{"compound": "carbon", "space_group": "Fd-3m, cubic", "system": "Ni_C, net spin 0 μB at charge +2 and 1 μB at charge +1", "method": "HISS", "remark": "such values missed their lab check", "vertical PL energy, conduction band electron captured by the defect at q = +2 [eV]": 5.43, "Franck-Condon photoionization energy for electron release from charge +1 [eV]": 5.97, "E_abs for hole photoemission to the valence band from q = +2 (vertical) [eV]": 0.59}
{"compound": "monoclinic gallium sesquioxide", "system": "C_O, on the O site with 3 Ga neighbours at a mean 1.87 Å, net spin 0 μB at charge +2 and 1 μB at charge +1, in a metastable form at charge +2", "method": "r²SCAN", "remark": "one charge is never the lowest (negative U); a lower electronic state was found; such energies were too low in their lab check", "vertical PL energy, conduction band electron captured by the defect at q = +2 [eV]": 1.02}
{"compound": "monoclinic hafnium(IV) oxide", "space_group": "P21/c, monoclinic", "system": "B_i, net spin 1 μB at charge +2 and 0 μB at charge +1, in a metastable form at charge +1", "method": "r²SCAN", "remark": "one charge is never the lowest (negative U); such energies were too low in their lab check", "vertical PL energy, conduction band electron captured by the defect at q = +2 [eV]": 0.35, "Franck-Condon photoionization energy for electron release from charge +1 [eV]": 3.12}
{"compound": "diamond cubic elemental silicon", "system": "Zn_Si-C_Si complex, net spin 1 μB at charge -1 and 0 μB at charge -2", "method": "DD-r²SCAN", "remark": "such values missed their lab check", "vertical PL energy, conduction band electron captured by the defect at q = -1 [eV]": 0.33, "Franck-Condon photoionization energy for electron release from charge -2 [eV]": 0.62, "vertical optical emission energy, defect to valence band, charge -2 before capture [eV]": 0.53, "E_abs for hole photoemission to the valence band from q = -1 (vertical) [eV]": 0.82}
{"compound": "zinc-blende InP", "space_group": "F-43m", "system": "Ga on P's site, net spin 2 μB at charge 0 and 1 μB at charge -1", "method": "DD-r²SCAN", "remark": "the spin is unsure; such values missed their lab check", "vertical PL energy, conduction band electron captured by the defect at q = 0 [eV]": 0.41, "Franck-Condon photoionization energy for electron release from charge -1 [eV]": 0.91, "vertical optical emission energy, defect to valence band, charge -1 before capture [eV]": 0.57, "E_abs for hole photoemission to the valence band from q = 0 (vertical) [eV]": 1.07}
{"compound": "zinc-blende SiGe", "space_group": "F-43m", "system": "vacancy of Ge, an ordered alloy, net spin 0 μB at charge 0 and 1 μB at charge -1", "method": "HSE06", "remark": "the same atoms are lower as another defect; the spin is unsure; such energies were too low in their lab check", "vertical PL energy, conduction band electron captured by the defect at q = 0 [eV]": 0.37, "Franck-Condon photoionization energy for electron release from charge -1 [eV]": 0.73, "vertical optical emission energy, defect to valence band, charge -1 before capture [eV]": 0.36, "E_abs for hole photoemission to the valence band from q = 0 (vertical) [eV]": 0.72}
{"compound": "hexagonal lanthanum sesquioxide", "system": "Mn_La, net spin 4 μB at charge 0 and 5 μB at charge -1", "method": "HISS", "remark": "a lower electronic state was found; the host also self-traps holes; such values missed their lab check", "vertical optical emission energy, defect to valence band, charge -1 before capture [eV]": 0.53, "E_abs for hole photoemission to the valence band from q = 0 (vertical) [eV]": 5.30}
{"compound": "wurtzite GaN", "space_group": "P63mc", "system": "Si on N's site, net spin 2 μB at charge +1 and 1 μB at charge 0", "method": "HSE06", "remark": "one charge is never the lowest (negative U); the same atoms are lower as another defect; such energies were too low in their lab check", "vertical PL energy, conduction band electron captured by the defect at q = +1 [eV]": 1.46, "Franck-Condon photoionization energy for electron release from charge 0 [eV]": 2.51, "vertical optical emission energy, defect to valence band, charge 0 before capture [eV]": 0.70, "E_abs for hole photoemission to the valence band from q = +1 (vertical) [eV]": 1.76}